| Crystal | Symmetry | Case | Method | Remark | Result | lab value |
|---|---|---|---|---|---|---|
| FeNiB2 | I-4m2 | Cu incorporated on the Ni sublattice, 25% Cu | DFT-PBEsol | - | near-Fermi-level density of states (DOS, window half-width ≈ 0.4 eV) 0.536 states/eV per atom; spin polarization P close to the Fermi level -24.72 %; net spin magnetic moment per cell 2.037 μ_B; largest local spin magnetic moment μ_spin 0.621 μ_B | - |
| IrAl | P3m1 | under -3% of biaxial strain in the (0001) plane | BLYP | - | near-Fermi-level density of states (DOS, window half-width ≈ 0.4 eV) 0.537 states/eV per atom | - |
| Fe3Ni2 | P4/mmm | - | DFT-PBE | - | near-Fermi-level density of states (DOS, window half-width ≈ 0.4 eV) 0.815 states/eV per atom; spin polarization P close to the Fermi level -35.40 %; largest local spin magnetic moment μ_spin 2.634 μ_B | Fe0.6Ni0.4 (alloy, Fm-3m): ordered moment = 2.44 μB (polycrystal, for Fe, 298 K, disordered, neutron scattering) |
| Fe2Ni2AuCu | Pm | Zn substituting for Au, 16.7% Zn | DFT-PBE | - | near-Fermi-level density of states (DOS, window half-width ≈ 0.4 eV) 0.869 states/eV per atom; spin polarization P close to the Fermi level -55.67 %; net spin magnetic moment per cell 38.9 μ_B; largest local spin magnetic moment μ_spin 2.673 μ_B | - |
| PdGa5 | I4/mcm | - | DFT-PBEsol | doubtful | near-Fermi-level density of states (DOS, window half-width ≈ 0.4 eV) 0.243 states/eV per atom | - |
| HfNbS4 | P-3m1 | Ta incorporated on the Nb sublattice, 1 in 4 | DFT (LDA) | - | near-Fermi-level density of states (DOS, window half-width ≈ 0.4 eV) 0.344 states/eV per atom | - |
| RuCuAl4 | I422 | Zn incorporated on the Cu sublattice, 1 in 4 | DFT (LDA) | - | near-Fermi-level density of states (DOS, window half-width ≈ 0.4 eV) 0.488 states/eV per atom | - |
| Mn2AgAl | P4/mmm | Cu substituting for Mn, 25% Cu | DFT-PBE | not the ground state | near-Fermi-level density of states (DOS, window half-width ≈ 0.4 eV) 0.685 states/eV per atom; spin polarization P close to the Fermi level -44.19 %; net spin magnetic moment per cell 9.519 μ_B; largest local spin magnetic moment μ_spin 3.352 μ_B | - |
| Ba2TaSnO6 | P4/mmm | H incorporated on the O sublattice (next to 2 Ta), 16.7% H | DFT-PBE | - | near-Fermi-level density of states (DOS, window half-width ≈ 0.4 eV) 0.206 states/eV per atom | - |
| Ag (elemental silver) | Fm-3m | substitutional Ba, 12.5% Ba | DFT-PBEsol | doubtful: the average over energy may be far from the value at the Fermi level itself, and can even change the other way | near-Fermi-level density of states (DOS, window half-width ≈ 0.4 eV) 0.319 states/eV per atom | - |
| NbW3S4Se4 | P3m1 | neutral W vacancy (site 2 of 3), 36-atom cell | DFT-PBE | - | near-Fermi-level density of states (DOS, window half-width ≈ 0.4 eV) 0.372 states/eV per atom | - |
| AlB2-type HfB2 | P6/mmm | under +1.6% of biaxial strain in the (0001) plane | LAK | - | near-Fermi-level density of states (DOS, window half-width ≈ 0.4 eV) 0.084 states/eV per atom | - |
| cementite-type Pd3P | - | S incorporated on the P sublattice, 1 in 8 | DFT-PBEsol | - | near-Fermi-level density of states (DOS, window half-width ≈ 0.4 eV) 0.391 states/eV per atom | - |
| TiMoS2Se2 | P-6m2 | neutral O interstitial, 24-atom cell | MS2 | doubtful: the average over energy may be far from the value at the Fermi level itself, and can even change the other way | near-Fermi-level density of states (DOS, window half-width ≈ 0.4 eV) 0.218 states/eV per atom | - |
| CoNi2Si6 | P-3m1 | neutral Si on the Ni site, 36-atom cell | DFT-PBE | - | near-Fermi-level density of states (DOS, window half-width ≈ 0.4 eV) 0.277 states/eV per atom | - |
| Pt6SiGe2 | P-6 | - | DFT (LDA) | - | near-Fermi-level density of states (DOS, window half-width ≈ 0.4 eV) 0.214 states/eV per atom | - |